Computed values

Calculations on the aqueous cleavage of the Si-O bond of Si(OSiH3)2(OCH3)-OSiH3 (a cluster model of SiO2) by acid hydrolysis with H3O⁺ (3 further explicit waters, etchant at 1 mol/L, an alternative to the lowest path found, associative path) with LC-ωPBE-D3(BJ)/SMD//B3LYP-D4 (remark: this method missed its lab check; probably too high, as the hydronium must stay beside the bond) yield a Gibbs free energy barrier at 25 °C (largest rise from the reactants or any preceding minimum) of 97.7 kJ/mol.
With LC-ωPBE-D3(BJ)/SMD//B3LYP-D4, we obtain for the aqueous cleavage of the Si-O bond of SiF3-OSi(OH)2F (a cluster model of SiO2) by HF with H3O⁺ (3 further explicit waters, etchant at 1 mol/L, its parts already together, an alternative to the lowest path found, associative path) (remark: this method missed its lab check) a Gibbs free energy barrier at 25 °C (largest rise from the reactants or any preceding minimum) of 49.1 kJ/mol.
With PBE0-D3(BJ)/SMD//B3LYP-D4, we obtain for the aqueous cleavage of the Si-O bond of Si(OH)3-OSi(OH)3 (a cluster model of SiO2) by water (helped by NH4⁺) (3 further explicit waters, etchant at 1 mol/L, associative path) (remark: this method missed its lab check) a Gibbs free energy barrier at 25 °C (largest rise from the reactants or any preceding minimum) of 79.4 kJ/mol and a per-bond log10 TST rate (rate in s⁻¹) for 1 M etchant at T = 25 °C of -1.1.
Calculations on the aqueous cleavage of the Ge-O bond of Ge(OH)2F-OSiH3 (a cluster model of SiGe's oxide) by HF with H3O⁺ (3 further explicit waters, etchant at 1 mol/L, its parts already together, associative path) with r2SCAN-D4/SMD//B3LYP-D4 (remark: this method missed its lab check) yield a Gibbs free energy barrier at 25 °C (largest rise from the reactants or any preceding minimum) of 41.3 kJ/mol and a lg(k/s⁻¹) per bond from Eyring theory at 25 °C and c(preassociated etchant) = 1 mol/L of 5.6.